Simulation summary

r2SCAN gives CaRu₂Al₉ [P6/mmm, no. 191] a 3d-projected local density of states at the Fermi level per eV per calcium atom of 0.22, a 4d-projected local density of states at the Fermi level per eV per ruthenium atom of 0.48 and a 3p-projected local density of states at the Fermi level per eV per aluminum atom of 0.14.